PBEsol gives a (010) film of YPt$_2$In (thickness t ≈ 9 Å (ordered-cell indices), Al substitution at the outermost In sites) a work function of 3.83 eV.

HSE12s gives the (11$\bar{2}$0) facet of Fe$_5$Si (P$\bar{3}$m1) (5.9-Å-thick slab) (remark: doubtful) a work function of 4.62 eV.

PBEsol predicts that the (10-10) surface of Sc2Se (P63/mmc) (9.2 Å film) has a work function of 2.93 eV.

PBEsol predicts that a (101) film of Zr$_2$Ge (approx. thickness 10 Å, Fe instead of the outermost Ge) has a work function of 3.74 eV.

vdW-DF3-opt2 gives the (100) facet of La$_2$Sc$_2$BiSb (I4mm) (6.8-Å-thick slab) a work function of 3.40 eV.

GAM gives the (100) facet of Ti$_4$TaN$_4$ (I4/m) (6.6-Å-thick slab) a work function of 2.97 eV.

HSE06 predicts that the (010) facet of Mg$_5$Rh$_6$Bi (Cmmm) (6.6-Å-thick slab) has a work function of 4.29 eV.

PBEsol predicts that the (110) facet of ScCoPdAl (F$\bar{4}$3m) (4.3-Å-thick slab) has a work function of 3.76 eV.

LDA predicts that the (001) surface of VCuAl (P4/nmm) (8.4 Å film) has a work function of 4.77 eV.

HSEsol predicts that a (010) film of Ir$_2$Pt (approx. thickness 12 Å, Rh instead of the outermost Ir) has a work function of 5.58 eV.

sX-LDA gives the (11$\bar{2}$0) facet of Au$_3$ZnSn$_3$ (R$\bar{3}$) (7.9-Å-thick slab) a work function of 4.42 eV.

PBEsol gives the (11-20) surface of Co2AgCu (R-3m) (3.9 Å film) a work function of 4.49 eV.